| Compound | Case | Theory | Remark | Isotropic hyperfine constant a_iso for C-13 on the atom carrying the most spin, charge state +2 [MHz] |
|---|---|---|---|---|
| C vacancy with 3 N in place of 3 Si beside it near the interface of SiO2 on the polar faces of 4H-SiC | 3.8 Å deep in 4H-SiC, interface 1, Si-face (0001) 4H-SiC/SiO2 | DFT-HSE06 | one site in one model; a broken-symmetry spin state; this method missed its lab check | 268.8 |